First-principles data

- AlN (0001) surface, 2×2, Al adatoms, otherwise adsorbate-free, neutral Sc atom on Al's site, in-plane supercell area 1.00 nm²: HSE06-D3(BJ)//r2SCAN+rVV10 (remark: r2SCAN+rVV10 missed its lab check) surface segregation energy from the fifth atomic layer to an adatom-bearing site (negative if favourable) -0.35 eV, ΔE(5 → 1, threefold site) for segregation between atomic layers (negative if favourable) -1.67 eV, fifth-to-third atomic layer segregation energy ΔE_seg (negative when energetically favored) 0.01 eV